Simulation summary

formula  space group  case  theory  calculated band gap [eV]
AlSrGeH  No. 156  (11-20) facet, film thickness 8.5 Å  HSE06@PBE  0.99
SnGeSe<sub>2</sub>  No. 11  nanosheet, 1 ML  PBE0@PBE  1.86
Mo<sub>6</sub>W  No. 12  (0 0 1) facet, film thickness 15.7 Å  r2SCAN  0.00
In<sub>2</sub>SbBi  No. 160  (11-20) facet, film thickness 4.8 Å  HSE06  1.42